Computed values

1. Nb3WC4 (Fmm2, #42): BEEF-vdW (remark: doubtful: it includes the strain energy of another functional's geometry) formation energy per atom -0.2 eV/atom
2. La2Ir2Pt4Zn (C2/m, #12): LDA (remark: doubtful: it includes the strain energy of another functional's geometry) formation energy per atom -0.6 eV/atom
3. LiZn3Sc8Ni4 (I4/mmm, #139): PBEsol formation energy per atom -0.4 eV/atom
4. silver indium telluride (P21, #4): r2SCAN+rVV10 (remark: doubtful: it includes the strain energy of another functional's geometry) formation energy per atom -0.3 eV/atom; vs expt.: AgInTe2 (I-42d): formation enthalpy -123 kJ/mol
5. In2AsBi (I-42d, #122): r²SCAN formation energy per atom -0.2 eV/atom
6. Ti2TaMo3 (P3m1, #156): PBEsol formation energy per atom -0.1 eV/atom
7. Cu8In6Sn6Bi3Sb (Pm, #6): r²SCAN formation energy per atom 0.1 eV/atom
8. Pb4MgSe5 (I4, #79): PET-MAD-S 1.6 (machine-learned potential) formation energy per atom -0.8 eV/atom
9. Ti3Zn3N (Fd-3m, #227): MS-PBEl (remark: doubtful: it includes the strain energy of another functional's geometry) formation energy per atom -0.7 eV/atom
10. V4Fe3CoPt2Ni6 (C2, #5): r²SCAN formation energy per atom -0.2 eV/atom
11. Mg2HfZr3N6 (C2/m): vdW-DF3-opt2 (remark: doubtful: it includes the strain energy of another functional's geometry) formation energy per atom -1.7 eV/atom
12. Sc8AsP5S2 (Immm, #71): PBEsol formation energy per atom -1.7 eV/atom